## RbAg2PS4 (space group I-42m)
hybrid DFT (HSE06) results
calculated band gap: 2.3 eV

## Mn<sub>2</sub>TiF<sub>8</sub> (space group C2/m, monoclinic)
hybrid DFT (HSE06) results
calculated band gap: 3.7 eV

## AgCuOS (space group P2<sub>1</sub>/m, monoclinic)
hybrid DFT (HSE06) results
calculated band gap: 0.0 eV

## Ni2SiO4 (space group Fd-3m)
GW (G0W0@r2SCAN) results
calculated band gap: 5.2 eV

## Y<sub>3</sub>Co<sub>2</sub>Pd (space group P4/mmm, tetragonal)
DFT (r2SCAN) results
calculated band gap: 0.0 eV

## Y<sub>2</sub>MnSnO<sub>6</sub> (space group R3, rhombohedral)
hybrid DFT (HSE06) results
calculated band gap: 3.3 eV

## CsFeF<sub>3</sub> (space group Cmmm, orthorhombic)
hybrid DFT (HSE06) results
calculated band gap: 4.2 eV

## K2Ca2USe6 (space group C2/m)
r2SCAN+rVV10 results
calculated band gap: 1.0 eV

## Na6FeF8 (space group Immm)
hybrid DFT (HSE06) results
calculated band gap: 3.6 eV

## BaZn<sub>2</sub>GaAl (space group I-4m2, tetragonal)
DFT (r2SCAN) results
calculated band gap: 0.0 eV

## YMg<sub>2</sub>Au<sub>2</sub> (space group P2<sub>1</sub>/m, monoclinic)
DFT (r2SCAN) results
calculated band gap: 0.0 eV

## ZrPt<sub>2</sub>Cu (space group P4/mmm, tetragonal)
DFT (r2SCAN) results
calculated band gap: 0.0 eV

## K6SrO4 (space group P63mc)
hybrid DFT (HSE06) results
calculated band gap: 3.4 eV

## Rb3YPu2O9 (space group P3m1)
hybrid DFT (HSE06) results
calculated band gap: 2.5 eV

## TlB<sub>3</sub>O<sub>5</sub> (space group C2/c, monoclinic)
hybrid DFT (HSE06) results
calculated band gap: 4.7 eV

## C<sub>9</sub>H<sub>9</sub>NO<sub>2</sub> (space group P-1, triclinic)
hybrid DFT (HSE06) results
calculated band gap: 4.0 eV